Calculated properties

SnZn2Se4 [I-4, tetragonal], Sn(Zn) defect, Wyckoff 2c, x = 0, y = 0.5, z = 0.25; r2SCAN+rVV10 with HSE06 band edges; unpaired electrons (charge +2): 0.00; unpaired electrons (charge +1): 1; unpaired electrons (charge 0): 0.00
WMg3N4 [Pmn2_1, orthorhombic], V(W) defect; r2SCAN with HSE06 band edges (remark: further charges may be stable); unpaired electrons (charge -4): 2; unpaired electrons (charge -5): 1
In5AgSe8 [P-42m, tetragonal], V(Se) defect, 4n position, fractional coordinates 0.28, 0.28, 0.88; r2SCAN+rVV10 with HSE06 band edges; unpaired electrons (charge +1): 1; unpaired electrons (charge 0): 0.00
Ga2ZnS4 [P-42m, tetragonal], Ga(Zn) defect; r2SCAN with HSE06 band edges (remark: further charges may be stable); unpaired electrons (charge +1): 0.00; unpaired electrons (charge 0): 1
Mg3CdTe4 [P-43m], In on Cd's site; r2SCAN+rVV10 with HSE06 band edges; unpaired electrons (charge +1): 0.00; unpaired electrons (charge 0): 1; unpaired electrons (charge -1): 0.00
Cu6NbVTe8 [P-42m], Co on Nb's site; r2SCAN+rVV10 with HSE06 band edges (remark: further charges may be stable); unpaired electrons (charge +1): 1; unpaired electrons (charge 0): 4; unpaired electrons (charge -1): 5; unpaired electrons (charge -2): 4
AuK5P2 [P6_3/mmc, hexagonal], Ba(Au) defect; r2SCAN+rVV10 with HSE06 band edges (remark: further charges may be stable); unpaired electrons (charge +1): 0.00; unpaired electrons (charge 0): 1
Mo3BaO10 [P2_1/c, monoclinic], C(O) defect, on the 4e position, fractional coordinates 0.37, 0.12, 0.11; r2SCAN with HSE06 band edges; unpaired electrons (charge +4): 0.00; unpaired electrons (charge +3): 1; unpaired electrons (charge +2): 0.00; unpaired electrons (charge -2): 0.00
Mo3Sc2O12 [Pbcn, orthorhombic], H(i) defect; r2SCAN with HSE06 band edges; unpaired electrons (charge +1): 0.00; unpaired electrons (charge 0): 1; unpaired electrons (charge -1): 0.00
CdRb2CsH5 [I4/mcm, tetragonal], Cs(i) defect; r2SCAN with HSE06 band edges; unpaired electrons (charge +1): 0.00; unpaired electrons (charge 0): 1
MoMg3N4 [Pmn2_1, orthorhombic], Mg(i) defect; r2SCAN with HSE06 band edges (remark: further charges may be stable); unpaired electrons (charge +2): 0.00; unpaired electrons (charge +1): 1
Al2C3N6 [R-3c, rhombohedral], Al(i) defect; r2SCAN with HSE06 band edges; unpaired electrons (charge +3): 0.00; unpaired electrons (charge +2): 1; unpaired electrons (charge +1): 0.00; unpaired electrons (charge -1): 0.00; unpaired electrons (charge -3): 0.00